F7IrLi3 [Cm] by DFT (r2SCAN) → fully spin-polarised energy range at the top of the valence band 0.31 eV, E_CBM(opposite spin) − E_CBM 2.67 eV
Al4Co2NiPt [R-3m] by DFT (r2SCAN) → ΔEf -0.7 eV per atom